Computed values

Q: What does r2SCAN+rVV10 give for Mo1 S4 V1 [P-6m2, #187]?
A: The density of electronic states at εF is 0.12 per eV per atom.

Q: What does r2SCAN give for HoB4 [P4/mbm]?
A: The density of electronic states at εF is 0.096 per eV per atom.

Q: What does r2SCAN+U give for F1 O5 V3 [P2₁, #4]?
A: The density of electronic states at εF is 0.032 per eV per atom.

Task: estimate the r2SCAN result for Ca3Rh3Zn [Cmcm].
Answer: density of electronic states at εF 0.38 per eV per atom